Compound  Symmetry  Method  Result
N2WZn  P63mc  r2SCAN  first moment of the normalized zinc partial phonon density of states 180 cm^-1; first moment of the normalized tungsten partial phonon density of states 217 cm^-1; first moment of the normalized nitrogen partial phonon density of states 591 cm^-1
CrMgS4V  Imma  r2SCAN  first moment of the normalized magnesium partial phonon density of states 262 cm^-1; first moment of the normalized chromium partial phonon density of states 230 cm^-1; first moment of the normalized vanadium partial phonon density of states 195 cm^-1; first moment of the normalized sulfur partial phonon density of states 255 cm^-1
BrH2Tb  R-3m  r²SCAN+rVV10  first moment of the normalized terbium partial phonon density of states 125 cm^-1; first moment of the normalized hydrogen partial phonon density of states 1012 cm^-1; first moment of the normalized bromine partial phonon density of states 126 cm^-1
CuO6PtW  Pc  r2SCAN  first moment of the normalized copper partial phonon density of states 197 cm^-1; first moment of the normalized platinum partial phonon density of states 201 cm^-1; first moment of the normalized tungsten partial phonon density of states 186 cm^-1; first moment of the normalized oxygen partial phonon density of states 475 cm^-1